Simulation summary

compound, space group, functional, result
CsNb2Se4, #25, r²SCAN, max. atomic moment 0.35 μ_B; saturation magnetization 0.00 T; ferromagnetic stabilization energy relative to the lowest competing magnetic order -16 meV per magnetic atom
SrCe4Rh5 (010) surface, #63, PBE, γ_surf 0.31 J m⁻²